We ran r2SCAN on HSE06 geometries on a S–C defect pair (S_{Si}–C_{Si}) in diamond cubic Si (charge +1, spin 1/2, about C3v symmetry, nucleus: Si with 4 Si at 2.35 to 2.36 Å, 4.01 Å from the atom with the most spin, mean of 3 alike) (remark: sensitive to the k-mesh; the isotropic part lacks core polarization) and found that its isotropic hyperfine interaction with the ²⁹Si nucleus is 4.52 MHz and its axial component b of the ²⁹Si hyperfine tensor (A∥ = a + 2b) is -0.53 MHz.